Within r2SCAN meta-GGA, Cu3NiV4O14 (P1) is found to have an electron effective mass of 3.07 m_0.

Within rSCAN, Sr6ZrO8 (Fm-3m) is found to have an electron effective mass of 0.53 m_0.

An ultrathin sheet of rhombohedral At2Pb (R-3m) (2-layer-thick film) was studied in GGA-PBEsol, where its electron effective mass equals 0.18 m_0.

Within GGA-PBEsol, cubic CdMg3Se4 (P-43m) is found to have an electron effective mass of 0.16 m_0.